Calculated properties

Formula & Symmetry & System & Theory & Remark & Result \\
\hline
product complex of the gas-phase ligand exchange ReCl5 + SiH3N(CH3)2 → Re(N(CH3)2)Cl4 + SiH3Cl & - & spin multiplicity 3 & PBE0-D3(BJ)//ωB97X-D3(BJ) & not checked against measurements; strong spin-orbit coupling is left out & ΔH_298 with respect to the isolated reactants -120.0 kJ mol⁻¹ \\
α-cristobalite SiO₂(101) surface with 4.9 single silanol groups per nm² & - & band of the O-H stretch of hydrogen-bonded OH bonded to Si (one mode per cell) at the reacting site after the step O-Ru(C5H5)* + HCOOH → O-Ru(O2CH)* + CpH (earlier: RuCp2 binds at O-H and loses Cp as CpH), 1.6 nm² supercell & r2SCAN+rVV10 & such values missed their lab check in r2SCAN+rVV10; the product may have lower forms; rough for a hydrogen-bonded group & anharmonicity-corrected wavenumber (Morse model) 3225 1/cm \\
cubic BAs & - & interstitial Fe, q = +1, 2S = 3, no scattering by free electrons or holes & PBEsol (partly with r2SCAN force constants) + T-matrix and Boltzmann transport & the same calculation in r2SCAN missed its lab check on dopants that give free carriers; leaves out scattering by the defect's spin or reorientation; rough, as its electronic state depends on the k-points; sensitive to a small gap between the defect's levels & defect concentration n_d that lowers κ_L by 10% at room temperature 4.4e+17 cm^-3; defect concentration n_d that lowers κ_L by 50% at room temperature 4.6e+18 cm^-3 \\
gaseous Nb(iPr)Cl4 & - & name: tetrachloro(isopropyl)niobium & G0W0@ωB97X-D3(BJ)//ωB97X-D3(BJ) & not checked against measurements & E_B of occupied level 13 (numbered from the HOMO, degenerate levels grouped) 14.8 eV; E_B of occupied level 14 (numbered from the HOMO, degenerate levels grouped) 15.6 eV; E_B of occupied level 15 (numbered from the HOMO, degenerate levels grouped) 16.2 eV; E_B of occupied level 16 (numbered from the HOMO, degenerate levels grouped) 19.6 eV; E_B of occupied level 17 (numbered from the HOMO, degenerate levels grouped) 22.9 eV; E_B of occupied level 18 (numbered from the HOMO, degenerate levels grouped) 24.5 eV \\
MoOI₃ adsorbate on Mo₅Si₃(110), Si-terminated & - & - & detailed balance with unit sticking on rev-vdW-DF2 & this method missed its lab check on binding energies & log10(k_d/s⁻¹) for desorption at 200 °C -23.2; log10(k_d/s⁻¹) for desorption at 300 °C -15.7; log10(k_d/s⁻¹) for desorption at 400 °C -10.4 \\
interstitial O near the interface of amorphous HfO2 on amorphous InGaZn4O7 & - & 0.1 Å into the amorphous HfO2 from interface 2, bonded to 1 O at charge +2, bonded to 2 Hf + 1 In at charge -2 & HSE06 hybrid DFT & one site in one model; the defect moves or rebonds away from this site; not converged with the cell's size; this method missed its lab check & defect level (0/-2) above E_V of a-InGaZn₄O₇ 1.74 eV; CTL (0/-2) depth below the a-InGaZn₄O₇ CBM 0.73 eV; defect level (0/-2) above E_V of a-HfO₂ 1.76 eV; CTL (0/-2) depth below the a-HfO₂ CBM 3.80 eV \\
clean IrO₂(110) surface & - & etch step *OH + *OH → *O + H2O(g) (H2O forming from OH and a neighbouring OH; once the site has reacted with 2 HF), surface unit cell of 1.20 nm² & RPBE//r2SCAN+rVV10 & not checked against measurements; its electronic state is in doubt; other bonds change too; the initial surface may have a lower form & transition-state energy relative to the adsorbed products 1.09 eV \\
O vacancy defect near the interface of an amorphous SiO₂ film with a β-Ga₂O₃(2̄01) substrate & - & 0.9 Å into the β-Ga2O3 from interface 2, at a site bonded to 3 Ga, Fermi level at the VBM of β-Ga2O3, against O2 molecules & HISS & one site in one model; not converged with the cell's size; not checked against measurements & formation energy, charge state +2 -1.66 eV \\
hydroxylated α-Al₂O₃(0001) surface with 15.3 nm⁻² of bridging OH & - & reaction O-H* + O-Ga(OH)2* → (O)2Ga(OH)* + H2O (condensation; following O-H* + GaMe3 → O-GaMe2* + CH4 and then O-GaMe2* + H2O → O-GaMe(OH)* + CH4 and then O-GaMe(OH)* + H2O → O-Ga(OH)2* + CH4; the grafted Ga is bonded to one O and one OH of the surface), 1.37 nm² surface cell & r2SCAN+rVV10 & - & calculated band gap of the thin slab before the reaction step (surface states included) 4.86 eV; calculated thin-slab band gap including surface states at the transition state 5.18 eV; calculated thin-slab band gap including surface states after the reaction and removal of any gaseous product 4.99 eV \\
clean NiSi(010) (Pnma setting, b the shortest axis) & - & C atom (bonded to H, 2 C and Mg; one of 5 alike) of adsorbed MgCp2 (with a ligand detached from its metal), areal coverage of 0.89 per square nanometer & r2SCAN on r2SCAN+rVV10 geometries & the thin slab distorts; the surface is metastable, as it has a lower form; partly dissociated, with a bond stretched by over 18%; at best metastable, as a reacted form is lower & atoms-in-molecules (AIM) charge on C in the ground state -0.25 e; initial-state C 1s CLS range over like atoms (max − min) 0.11 eV \\
substitutional silicon (Si_Hf) with additional hydrogen near the a-HfO₂/a-InGaZnO₄ heterointerface & - & 2.6 Å deep in a-HfO₂, measured from interface 1 & r2SCAN meta-GGA & one site in one model; includes a wider rearrangement of the stack; its depth differs with its charge; not checked against measurements & ΔE of the passivation reaction with H₂ molecules as reference, E_F = midgap of a-InGaZnO₄ (ΔE < 0 exothermic) -2.26 eV \\
a free-standing (101) film of 3 cation layers cut from tetragonal (P42/nmc) Hf0.5Zr0.5O2 & - & indexed on a 3.6 × 3.6 × 5.2 Å cell, Hf and Zr in alternate planes, with 4 × (O replaced by 2 F) on each face per 45 Å² cell & HSE06 on r2SCAN+rVV10 geometries & not checked against measurements; it may have no barrier to the lower form; only metastable; the k-mesh can miss a band edge & ionization energy (IE) on the side with the higher vacuum energy 11.36 eV; lower of the two faces' vacuum levels minus the valence band edge energy 11.29 eV; electron affinity (E_vac − E_C), higher-E_vac face 5.18 eV; lower-vacuum-level-side electron affinity 5.12 eV; calculated band-gap energy (counting any surface states) 6.17 eV \\
monolayer of MoS2 & - & recoil ejection of Mo from the surface, kick along the outward normal to the Mo atom, which has 6 Mo-S bonds to the surface and lies 1.56 Å below the highest atom, 1.40 nm² cell at 0 K & HSE06 on r2SCAN geometries & not checked against measurements & rigid dissociation energy for loss of neutral Mo (no atoms relaxed) 13.87 eV \\
hydroxylated monoclinic ZrO2(001), with 7.5 bridging OH per nm² & - & surface Zr atom (bonded to 6 O, and to Cl of the adsorbate; 1.1 Å below the adsorbate-free surface's top heavy atom) beside the adsorbed product of the step O-H* + AlCl3 → O-AlCl2* + HCl, coverage 0.93 per nm² & r2SCAN on r2SCAN+rVV10 geometries & the product may have lower forms & atoms-in-molecules (AIM) charge on Zr in the ground state 2.64 e; Bader charge on core-ionised Zr, counting the hole's positive charge 2.68 e \\
low-density a-InGaZnO₄ (ρ = 4.75 g/cm³) & - & H atom (neighbours In at 1.84 Å (which has 4 O), Zn at 1.85 Å (4 O); nearest O at 2.60 and 2.61 Å) at an O vacancy holding one H (charge 0; as H on metal; the missing O was bonded to 2 In and 1 Zn; nearest metals In at 2.1 Å, Zn at 2.5 Å, In at 2.5 Å, Zn at 2.6 Å and Zn at 3.7 Å) & HSE06 on r2SCAN geometries & a learned potential made the glass; this form is never the stable one in HSE06 & l = 0 component of the spin population in the atom's PAW augmentation sphere 0.009 electrons \\
silyl-transfer reaction MoCl₅ + Si₂Cl₆ → Mo(SiCl₃)Cl₄ + SiCl₄ in the gas phase & - & - & ωB97X-D3(BJ) & - & distance between the Mo and Cl atoms of the reacting bond in the first reactant 2.28 Å; Mayer's bond order for the reacting molybdenum-chlorine bond in the first-listed reactant 1.13; Mo partial charge in the first reactant (Hirshfeld scheme) 0.65 e; length of the reacting Si–Si bond in the second reactant 2.31 Å; Si–Si Mayer BO (reacting bond of reactant 2) 0.90; net atomic charge of the reacting Si in reactant 2 by Hirshfeld partitioning 0.24 e \\
Ti2CN & I41/amd & Au migration by the vacancy mechanism, an ordered alloy, on Ti's site, paired with a vacancy of Ti & optB86b-vdW on r2SCAN geometries & the same calculation in r2SCAN missed its lab check; diffusion in real samples may be far faster & activation energy for diffusion including the vacancy formation energy relative to bulk titanium 8.19 eV \\
Pb₂ZrTiO₆ & R3m, no. 160 & Re-for-Zr substitution & r2SCAN meta-GGA & - & nearest-neighbour Re–O distance, charge state 0 2.00 Å; Re dopant offset from the lattice site at q = 0 0.15 Å; nearest-neighbour Re–O distance, charge state -1 2.00 Å; Re dopant offset from the lattice site at q = -1 0.13 Å; nearest-neighbour Re–O distance, charge state -2 2.05 Å; Re dopant offset from the lattice site at q = -2 0.09 Å \\
GeS₂ in non-crystalline form & - & reaction S-S + NH3 → S-NH2 + H-S of one molecule with one S-S bond, at one 2.06 Å bond picked as typical, with the attacked S bonded to 2 S, and the leaving S to 1 S and 1 Ge at an angle of 96° to the bond, at the transition state & r2SCAN+rVV10 & a learned potential made the glass & atoms-in-molecules (AIM) charge on the S undergoing attack 0.40 e; Bader charge on the leaving S atom -0.69 e; Bader charge of the molecule-derived N -1.22 e; Bader effective charge of the H atom that undergoes transfer 0.34 e \\
Ir & Fm3̄m, no. 225 & random distribution of Mo on the Ir sublattice, c = 2.9/100 per lattice site & DFT (PBEsol) & - & shortest Mo–Mo distance 2.79 Å; shortest Mo–Ir distance 2.65 Å; shortest Ir–Ir distance 2.67 Å \\
V adatom on free-standing 1H-phase MoS₂ monolayer with three missing S columns about a single ring & - & adatom at its adsorption site, supercell with 75 sheet atoms & HSE06+rVV10 on r2SCAN+rVV10 geometries & - & energy of the highest occupied state referenced to the atom-side vacuum level -5.87 eV; E_LUMO − E_vac (atom side) -4.94 eV \\
gaseous PtCl2(PMe3)⁺ & - & doublet, cation of: dichloro(trimethylphosphine)platinum & ωB97X-D3(BJ) & - & Hirshfeld charge q(Pt) 0.44 e; minimum Hirshfeld atomic charge q(Cl) -0.09 e; Hirshfeld charge of the most positive chlorine atom -0.08 e; Hirshfeld fragment charge of PMe3 0.73 e; Hirshfeld ρ_s(Pt) 0.56; minimum Cl atomic spin population (Hirshfeld) 0.21 \\
a single Zn adatom on 4H-SiC(0001), with one H on each top Si atom & - & unreacted with the surface & DFT (PBEsol) & the same calculation in r2SCAN+rVV10 missed its lab check & single-atom adsorption strength relative to the gas-phase atom (higher = more strongly bound) 0.04 eV \\
clean 2×1-reconstructed Si(001) surface & - & band of the antisymmetric Si-C stretch of C bonded to four Si (mixed with the rock of SiH3 bonded to C; one mode per cell) at the reacting site after the step SiH4(g) → SiH3* + H* (at the two atoms of one dimer (bare Si and bare C)), 2.4 nm² supercell & DFT (PBEsol) & another conformer than in r2SCAN+rVV10; the product may have lower forms & harm. freq. 698 1/cm \\
wurtzite GaN & P63mc & Mn on Ga's site next to a vacancy of N, charge 0, spin 5/2, about Cs symmetry, nucleus: Ga with 4 N at 1.94 to 1.97 Å, 5.13 Å from the atom with the most spin & DD-PBE0 on HSE06 geometries & - & ⁶⁹Ga quadrupolar coupling constant C_Q 6.79 MHz; atomic spin population (Voronoi partitioning) 0.005 electrons \\
amorphous InGaZnO_x (In/Ga/Zn molar ratio 1/3/6) & - & In atom (bonded to 5 O; 3.72 Å from the defect) at interstitial H (charge -1; as H on metal; nearest metals Zn at 1.6 Å, Zn at 1.8 Å, Ga at 2.5 Å, Zn at 3.1 Å and In at 3.2 Å) & r2SCAN meta-GGA & such values missed their lab check, which had only other elements; a learned potential made the glass; usually not the lowest form at this charge & quadrupole coupling constant C_Q of ¹¹⁵In 170 MHz; quadrupolar asymmetry parameter η_Q 0.54 \\
Al–N bond cleavage in Al(OH)F(H₂O)-NHAl(OH)₂(H₂O) (a cluster model of AlN) by H₃PO₄ in aqueous solution & - & 3 additional explicit water molecules, 1 M etchant, pathway in which the metal first binds the incoming group & ωB97M-V/SMD//B3LYP-D4 & this method missed its lab check; the change with temperature is unreliable; rough, as its top isn't a saddle; the metal has fewer neighbors than in many solids, so may react far more easily than its film; the metal may hold too few waters; ωB97M-V's barriers on metals are below measured ones; forms with a further bridge, which can be much lower, were left out & maximum Gibbs energy rise from the reactants or any minimum to a later transition state at 80 °C 67.3 kJ mol⁻¹; log10 of the Eyring rate constant per bond (s⁻¹) at 80 °C and 1 M etchant 2.9; maximum Gibbs energy rise from the reactants or any minimum to a later transition state at 160 °C 66.3 kJ mol⁻¹; log10 of the Eyring rate constant per bond (s⁻¹) at 160 °C and 1 M etchant 5.0 \\
P42/nmc tetragonal ZrO₂ containing 6.25% yttrium and 3.12% tungsten on the metal sites & - & 0 GPa, Zr₂₉Y₂WO₆₄ quasirandom supercell, single configuration & r2SCAN meta-GGA & not checked against measurements & average high-frequency dielectric constant ε_∞ 5.04 \\
SrF₂(111) & - & reaction Sr(OiPr)* + F* → Sr vacancy + SrF(OiPr)(g) at a top Sr atom (originally bonded to 7 F), surface unit cell of 1.29 nm² & RPBE//r2SCAN+rVV10 & not checked against measurements & desorption energy of the etching product 4.67 eV \\
amorphous InGaZnO_x (In/Ga/Zn molar ratio 3/2/1) & - & O atom (bonded to 2 In, 1 Ga and 1 Zn; 3.35 Å from the defect) at interstitial H (charge +1; as a hydroxyl; nearest metals In at 2.4 Å, In at 2.6 Å, Ga at 3.0 Å, In at 3.1 Å and In at 3.3 Å) & LAK on r2SCAN geometries & such values missed their lab check; a learned potential made the glass & C_Q (e²qQ/h) of ¹⁷O -2.86 MHz \\
bare InAs(110) & - & reaction InMe3 → InMe2* + Me* (dissociative adsorption), 1.57 nm² cell & rev-vdW-DF2//r2SCAN+rVV10 & not checked against measurements & reactant adsorption energy (negative if bound) -0.96 eV; reaction energy with the separated reactants as the zero of energy, to the product -1.21 eV \\
m-HfO₂ & - & Ti-for-Hf substitution adjacent to a Zr-for-Hf substitution, charge -1, spin 1/2, about C1 symmetry, nucleus: Zr with 7 O at 2.03 to 2.29 Å, part of the defect, 3.85 Å from the atom with the most spin & DD-PBE0 on HSE06 geometries & hardly checked against measurements for such a metal; the isotropic part lacks core polarization & ⁹¹Zr anisotropic hyperfine coupling constant b (A∥ = a + 2b) -0.25 MHz \\